Calculated properties

compound & space group & system & functional & remark & result & experiment \\
\hline
TiRh3In2 & P4/mmm & - & SCAN+rVV10 & - & electronic density of states near the Fermi level (within about 0.4 eV) 0.495 states/eV per atom & - \\
Ta2WMoS8 & P-6m2 & - & r²SCAN & - & electronic density of states near the Fermi level (within about 0.4 eV) 0.326 states/eV per atom & - \\
CsCl-type LaTl & Pm-3m & (110) surface, 8.3 Å film & r²SCAN & - & avg. NN distance r_NN 3.446 angstrom; film thickness (nucleus to nucleus) 5.800 angstrom; shortest interatomic distance 3.445 angstrom & - \\
γ-InSe & R3m & - & HSE06+D3(BJ) & - & theoretical maximum gap around the Fermi energy 1.129 eV; theoretical energy gap between occupied and unoccupied states 1.129 eV & band gap 1.25 eV (γ, single crystal, 298 K, PL peak energy, exfoliated multilayer flake about 20 nm thick, photoluminescence) \\
VIrCuGa & F-43m & (110) facet, film thickness 14.7 Å & GGA-PBEsol & - & electronic density of states near the Fermi level (within about 0.2 eV) 0.519 states/eV per atom; spin polarization around the Fermi energy -2.03 %; largest local magnetic moment (spin contribution) 1.223 μB & - \\
In3Se2 & Fdd2 & (100) facet, film thickness 6.1 Å & HSEsol & doubtful & work function Φ 4.76 eV & - \\
AcOBr & P4/nmm & neutral V(Br) defect, calculated in a cell of 24 atoms & GGA-PBEsol & - & avg. 1NN radial relaxation around the defect (+ outward, − inward) -0.016 angstrom; largest host-atom relaxation distance 0.069 angstrom & - \\
LuPd2Au2 & C2/m & - & r2SCAN+SOC & doubtful: it includes the strain energy of another functional's geometry & excess enthalpy over a mechanical mixture of I4/m LuPd4 and I4/m LuAu4 -36.25 meV/atom & - \\
MgBi2O6 & P42/mnm & Cr substituting for Bi, 1 in 8 & r²SCAN & - & lattice constant a 4.823 angstrom; lattice parameter c 9.614 angstrom; average distance from the dopant site to its 6 nearest neighbors 1.920 angstrom; relative change in volume per atom -2.299 % & - \\
ZrSeTe & P6_3mc & freestanding sheet, N = 3 layers & optB86b-vdW & - & work function Φ 5.05 eV & - \\
Y2Co2Ga & C2/c & - & DFT-LDA & - & total magnetic moment per atom 0.00 Bohr magnetons per atom & - \\
VCo3 & Pm-3m & Pt substituting for Co, 1 in 24 & r²SCAN & - & substitution energy -0.55 eV & - \\
LiCaUF8 & I-4 & W(U) defect, 1 in every 4 substituted & GGA-PBEsol & - & lattice constant a 5.208 angstrom; lattice parameter c 10.73 angstrom; average distance from the dopant site to its 8 nearest neighbors 1.982 angstrom; relative change in volume per atom -2.558 % & - \\
GaCl & C2/m & neutral Cl(Ga) defect, calculated in a cell of 32 atoms & r2SCAN+D3(BJ) & - & theoretical energy gap between occupied and unoccupied states 0.000 eV & - \\
CeN & Fm-3m & (110) surface, 7.1 Å film & r²SCAN & - & work function Φ 2.30 eV & - \\
HgSe & P4_2/mnm & Cu(Hg) defect, 1 in every 16 substituted & HSE & - & theoretical energy gap between occupied and unoccupied states 0.000 eV & - \\